YAu<sub>2</sub> (I4/mmm, tetragonal) by RPBE (remark: not checked against measurements) => ballistic conductance per area (across the (001) plane) 0.491 ×10¹⁵ S/m², ballistic conductance per area (across the (100) plane) 0.430 ×10¹⁵ S/m², ballistic conductance per area (across the (110) plane) 0.444 ×10¹⁵ S/m², ballistic conductance per area (across the (101) plane) 0.452 ×10¹⁵ S/m², ballistic conductance per area (across the (111) plane) 0.450 ×10¹⁵ S/m², ballistic conductance per area (mean over all planes) 0.466 ×10¹⁵ S/m²
dissociation of adsorbed CH<sub>3</sub>C(CH<sub>2</sub>)NCCH<sub>3</sub> into CH<sub>3</sub>C(CH)NCCH<sub>3</sub>* and H* on Si-terminated CoSi<sub>2</sub>(111) by harmonic transition-state theory on optB88-vdW//rev-vdW-DF2 (remark: the same calculation in rev-vdW-DF2 missed its lab check on barriers) => log10 of the forward rate constant in s⁻¹ (200 °C) 7.4, log10 of the forward rate constant in s⁻¹ (300 °C) 8.1, log10 of the forward rate constant in s⁻¹ (400 °C) 8.6, log10 of the backward rate constant in s⁻¹ (300 °C, per site at unit coverages) 8.0
an extra Ru atom in amorphous silicon oxycarbide with 9% C and no H, charge +3, Fermi level at mid-gap, mean over cells' lowest sites by DD-PBE0 on r²SCAN geometries (remark: not checked against measurements; the glass is a bond-switching model; this method may prefer other sites) => solution energy (against a free Ru atom) 3.37 eV
Cl-Si(100)(2×1) with one Si-Cl bond on each dimer atom, one impact of a neutral 35 eV Ar atom, incident along the normal, aimed at a point 0.1 Å from the highest atom, which is Cl, on a line that passes 0.10 Å from Cl 1.9 Å above the top and 0.67 Å from Si at the top, slab at 0 K by r²SCAN molecular dynamics (remark: one trajectory, not a mean) => kinetic energy of the atoms that stay (at the run's end, after 534 fs) 7.69 eV, gain in potential energy (at the run's end, after 534 fs) 15.49 eV, energy carried off by the damping that stands for the surrounding solid (at the run's end, after 534 fs) 11.10 eV
bare molybdenum(110), reaction [C5H4N]* + Mo(CO)6 → [C5H4N]Mo(CO)5* + CO at a full inhibitor layer of pyridine (bound by pyridine → C5H4N* + ½ H2; 4.6 per nm²), 1.54 nm² cell by r²SCAN+rVV10 (remark: not checked against measurements) => reaction energy (from the separated reactants to the adsorbed products) 0.92 eV, reaction energy (from the separated reactants to the separated products) 1.67 eV
amorphous phase of In-Ga-Zn-O with 5:1:3 cation stoichiometry, O atom (bonded to 3 In; to 3 In and 1 Zn without the defect; 3.09 Å from the defect) at interstitial H (charge -1; as H on metal; nearest metals Zn at 1.7 Å, In at 1.9 Å, In at 2.9 Å, Zn at 3.1 Å and In at 3.5 Å) by LAK on r²SCAN geometries (remark: such values missed their lab check; a learned potential made the glass; usually not the lowest form at this charge; includes a lasting rearrangement of the glass) => quadrupole coupling C_Q of ¹⁷O 3.63 MHz
gaseous MoO2(OOSi(OSiH3)3)Br by ωB97X-D3(BJ) => dipole moment 4.28 D
gas-phase reaction AlH2(EtCp) → AlH + EtCpH, EtCpH: 1-ethylcyclopentadiene by r²SCAN+rVV10//PBE0-D3(BJ) (remark: the same calculation in ωB97M-V missed its lab check on main-group barriers; the saddle lies below the separated products; a bond opens before this saddle, over an unknown barrier) => activation enthalpy at 298 K (one step) 194.5 kJ/mol
Al(CH<sub>3</sub>CH(CH<sub>2</sub>)CH<sub>3</sub>)2* on Al-terminated Al<sub>3</sub>Ti(110) by rev-vdW-DF2 (remark: this method missed its lab check; some starts fell apart, so it may be short-lived) => formation energy (against Al(s), CH4(g) and H2(g)) 4.06 eV
gaseous InMe(OAc)⁻, singlet, anion of: (acetato)(methyl)indium by ωB97X-D3(BJ) => Hirshfeld charge on the In atom 0.01 e, Hirshfeld charge on the methyl ligand -0.39 e, Hirshfeld charge on the acetato ligand -0.61 e
Si<sub>46</sub>N<sub>32</sub>C<sub>26</sub>H<sub>28</sub> model of a-SiCN:H at 21 at% H, one Cl2 molecule, at one cell's lowest site, centred 2.22 Å from the nearest atom of the undisturbed glass, closest contact Cl to H 2.02 Å by r²SCAN on r²SCAN+rVV10 geometries (remark: not checked against measurements; the glass is a bond-switching model; for the intact gas, which may also react with the glass; the gas is partly an ion, which semilocal DFT favours) => solution energy (from the free gas, negative if bound) 0.19 eV
beta-silicon nitride, pair made of a N vacancy and a Si-on-N antisite, charge +1, spin 1/2, on the N site with 3 Si at a mean 1.73 Å and the N site with 3 Si at a mean 1.74 Å, about C1 symmetry, nucleus: Si with 4 N at 1.72 to 1.74 Å, 5.93 Å from the atom with the most spin by DD-PBE0 on HSE06 geometries => net spin on the atom (in its Voronoi cell) 0.009 electrons
HZO (Pc, monoclinic), pair made of a W dopant on a Hf site and a F dopant on an O site, an ordered alloy, in its lowest form at each charge by r2SCAN (remark: the supercell may bias an open shell's anisotropy; not checked against measurements) => slope of the formation energy with tensile biaxial strain in the (001) plane (charge -1, Fermi level at the valence band top) -40 meV/%, slope of the formation energy with tensile strain under uniaxial stress along [100] (charge -1, Fermi level at the valence band top) 8 meV/%
Al(EtCp) adsorbed on Al/Ni-terminated NiAl(110) by rev-vdW-DF2 => shortest bond from adsorbate Al to surface Ni 2.38 Å, shortest bond from adsorbate Al to surface Al 2.84 Å, longest C-C bond length within the adsorbate 1.53 Å, longest Al-C bond length within the adsorbate 2.29 Å
O vacancy close to the Al<sub>0.25</sub>Ga<sub>0.75</sub>N(0001)/Al<sub>2</sub>O<sub>3</sub> interface, 0.8 Å into the amorphous Al2O3 from interface 1, the Ga face, (0001), of Al0.25Ga0.75N against Al2O3, total charge 0, reaction: the O vacancy + H2 → 2 H on its cations by r²SCAN + harmonic transition-state theory (remark: one path at one site in one model; an end point may not be fully relaxed; more than one step, with one saddle converged; only H's modes are counted; no tunnelling; not checked against measurements) => kinetic isotope effect on the forward rate, hydrogen over deuterium (at 125 °C) 4.4, kinetic isotope effect on the forward rate, hydrogen over deuterium (at 400 °C) 2.8
HfO<sub>2</sub>:(V,N) in the polar Pca2₁ phase, 6.25% cation-site V and 3.12% anion-site N, stress-free, one quasi-random Hf30V2O62N2 cell, uniform polarization reversal through the tetragonal structure by HSE06 on r²SCAN+rVV10 geometries (remark: not checked against measurements) => switching barrier 71.2 meV per formula unit
Hf<sub>0.5</sub>Zr<sub>0.5</sub>O<sub>2</sub> (orthorhombic, (100) orientation) on SiO<sub>2</sub> (amorphous), Hf atom (bonded to 7 O at 2.04 to 2.29 Å; 2.5 Å from the defect's centre; 1.4 Å into the orthorhombic Hf0.5Zr0.5O2 from the interface) at an O vacancy (charge +2; 0.7 Å into the amorphous SiO2 from the interface) in a stack by HSE06 ΔSCF (remark: atoms' shifts narrowly missed their lab check; one small model of the interface; the alloy is an ordered stand-in; atoms move off their sites; the frozen core made Hf's shifts 21% too large in test molecules) => core-level Hf 4f binding-energy shift (relative to the same atom without the defect) 0.32 eV
amorphous In-Ga-Zn oxide (In:Ga:Zn = 1:1:4), O atom (bonded to 1 Ga and 2 Zn; 3.15 Å from the defect) at an O vacancy holding one H (charge -1; as H on metal; the missing O was bonded to 1 In and 3 Zn; nearest metals Ga at 1.5 Å, In at 1.8 Å, Zn at 2.5 Å, Zn at 2.6 Å and Zn at 3.3 Å) by HSE06 on r²SCAN geometries (remark: such values missed their lab check; a learned potential made the glass; metals trap two of the electrons, and in HSE06 such forms are almost never as stable as charge +1) => quadrupole coupling C_Q of ¹⁷O 5.04 MHz
loss of neutral OH from NbO(OH)⁻ to form NbO⁻ in the gas phase by ωB97M-V//ωB97X-D3(BJ) (remark: not checked against measurements; a ground state's spin is unsure) => dissociation energy at 0 K 4.61 eV
a Ge dangling bond (backed by two Ge and one O) with added OH near the interface of SiO2 on Ge(001), 0.6 Å into the Ge from interface 1 by HISS (remark: one site in one model; shallow levels aren't counted; a lower structure may be missing) => stable charge across the gap of Ge 0.00 e
gaseous CHBr3, name: tribromomethane by ωB97X-D3(BJ) => Hirshfeld charge on the C atom -0.05 e, Hirshfeld charge on the H atom 0.07 e, Hirshfeld charge on each Br atom -0.01 e
reaction AlH2(dmap)* → AlH(dmap)* + H* on Al-terminated θ-CuAl2(001), dmap: 1-dimethylamino-2-propoxide by RPBE//rev-vdW-DF2 (remark: this method puts whole depositions too far uphill) => reaction energy (each species adsorbed separately) 0.27 eV
abstraction SnCl<sub>2</sub>(g) + SiH<sub>3</sub>(g) → SnCl(g) + SiH<sub>3</sub>Cl(g) by ωB97X-D3(BJ) => reaction entropy at 298 K and 1 bar -17.6 J/(mol K), zero-point contribution to the reaction enthalpy 10.4 kJ/mol
a-Al<sub>2</sub>O<sub>3</sub> slab with 7.2 surface OH per nm², reaction [C2H5O]* + Mo(PhEt)2 → [C2H5O]Mo(PhEt)* + PhEt (Mo(PhEt)2 = bis(ethylbenzene)molybdenum) at a full inhibitor layer of ethanol (bound by EtOH + OH* → C2H5O* + H2O; 5.4 per nm²), less one molecule per cell,, 1.11 nm² cell by r²SCAN+rVV10 (remark: not checked against measurements; one patch of a glass that a learned potential made; the separated products may be too high; the slab has a lower form) => reaction energy (from the separated reactants to the separated products) 2.03 eV